DFT results

At the DFT-PBEsol level, Fr$_3$K$_2$AgSb$_2$ (R$\bar{3}$m) shows a ΔH$_f$ of -0.4 eV per atom.

According to DFT-PBEsol, In2Al4P5As (P3m1) has a ΔH$_f$ of -0.4 eV per atom.

At the DFT (LDA) level, TlCuF$_3$ (I4/mcm) (remark: doubtful: it includes the strain energy of another functional's geometry) shows a ΔH$_f$ of -1.7 eV per atom.

At the DFT-HSE06 level, Ti$_4$Co$_5$Ag (P4/mmm) (remark: doubtful: it includes the strain energy of another functional's geometry) shows a ΔH$_f$ of 0.0 eV per atom.

At the DFT-r2SCAN level, Ni$_2$AgAl$_3$ (P4/mmm) shows a ΔH$_f$ of -0.5 eV per atom.

At the rev-vdW-DF2 level, Sc$_2$TeSe (P$\bar{6}$m2) (remark: doubtful: it includes the strain energy of another functional's geometry) shows a ΔH$_f$ of -1.4 eV per atom.

According to r2SCAN+SOC, Hf3Sc3Ru4Ga2 (I4/mmm) has a ΔH$_f$ of -0.7 eV per atom.

At the DFT-r2SCAN level, Zn$_3$Se$_2$Te (P6$_3$mc) shows a ΔH$_f$ of -0.7 eV per atom.

According to DFT-PBEsol, Ag$_5$Cu$_3$ (R$\bar{3}$m) has a ΔH$_f$ of 0.1 eV per atom.

At the BLYP+D3(BJ) level, CsLiTeBr$_4$Cl$_2$ (C2) shows a ΔH$_f$ of -1.4 eV per atom.

At the DFT (LDA) level, Pb3SnSe2Te2 (Cm) (remark: doubtful: it includes the strain energy of another functional's geometry) shows a ΔH$_f$ of -0.4 eV per atom.

At the PET-MAD-S 1.6 (machine-learned potential) level, V$_2$Te$_3$ (C2/m) (remark: doubtful: it includes the strain energy of another functional's geometry) shows a ΔH$_f$ of -0.4 eV per atom.